DFT results

| formula | symmetry | system | theory | ionization potential [eV] |
|---|---|---|---|---|
| Cd3Se2Te | Imm2 | (010) surface, d_slab = 13.2 Å | DFT-PBEsol | 5.38 |
| BaCaCdAsBi | Cmc2_1 | (100) surface, d_slab = 4.6 Å | DFT-PBEsol | 2.91 |